Task: estimate the r2SCAN+rVV10 result for molybdenum sulfoselenide (MoSeS) (P-3m1).
Answer: average electron effective mass 0.68 m0

Task: estimate the r2SCAN+rVV10 result for ordered Cs1.5K0.5ThS3 (C2/m).
Answer: average electron effective mass 0.77 m0

Task: estimate the r2SCAN+rVV10 result for C25H20N2O8 (P1).
Answer: average electron effective mass 8.30 m0

Q: What does r2SCAN+U give for gillespite-type CrCaSi4O10?
A: The average electron effective mass is 0.68 m0.

Task: estimate the r2SCAN+rVV10 result for RbSeBr3 (P1).
Answer: average electron effective mass 0.91 m0

Task: estimate the r²SCAN result for calcium tantalum oxide (Ca3Ta2O8) (C2/c).
Answer: average electron effective mass 5.40 m0

Task: estimate the r²SCAN result for Rb2Ti6O13 (C2/m).
Answer: average electron effective mass 6.00 m0

Q: What does r²SCAN give for strontium orthoplumbate (Sr2PbO4) (Pbam)?
A: The average electron effective mass is 0.41 m0.